- PbGd4Se3 [I4/mmm]: r2SCAN+rVV10, Reuss's bound at 300 K Reuss bulk modulus at 300 K by r2SCAN 69.4 GPa
- CsBa2Pu2O6F [Cmcm]: HSE06 theoretical band gap 2.54 eV
- Mg2Ni3Cu [R-3m], (10-11) surface, no spin: r²SCAN surface energy 1.72 J/m²
- Ca₃GeSe₂S₂ [No. 8]: r2SCAN+rVV10 volume 24.3 Å³ per atom
- Cu₂GeO₃ [No. 194]: HSE06 net magnetic moment 0.00 μB per atom
- Zr₃CaC₂N₂ [No. 166], Cu at infinite dilution: r²SCAN heat of solution of Cu 2.46 eV, heat of solution of Cu at saturation 2.71 eV, change of volume by one atom of Cu 10.9 Å³, excess of the heat at saturation over that from the element 0.25 eV
- CoFeSi₂(100) [No. 4]: r²SCAN adsorption energy of whole H2 in r2SCAN -0.69 eV
- Ni₃Zr₄Ge [No. 25]: PBEsol density 7.58 g/cm³, energy above competing phases 53 meV/atom, states at Fermi level 1.00 per eV per atom
- orthorhombic NiMnSi: r²SCAN bulk modulus 156 GPa
- BiFeB₂O₆ [No. 148]: r2SCAN+U shear modulus 68 GPa, Young's modulus 178 GPa
- Ni₃Se₄O₁₅(010) [No. 63]: HSE06, as a correction to r2SCAN+U+rVV10 ionisation energy by HSE06 9.81 eV, electron affinity by HSE06 at the most stable face 5.65 eV
- Mo₃N(100) [No. 38]: r²SCAN work function 5.56 eV
- Mn₄Si₇ [No. 116]: HSE06 theoretical band gap 0.61 eV [lab value: band gap = 0.6 eV (from intrinsic conduction above 500 C, compositions MnSi1.73 to MnSi1.75)]
- Mo₂ZnO₇ [No. 14]: r²SCAN bulk modulus 27 GPa
- ReOs3 [P63/mmc]: PBEsol density 22.40 g/cm³, energy above competing phases -17 meV/atom, states at Fermi level 0.59 per eV per atom
- Al₂MgSbAsSe₄ [No. 156]: HSE06 theoretical least direct gap 2.00 eV, theoretical band gap with spin-orbit coupling 1.84 eV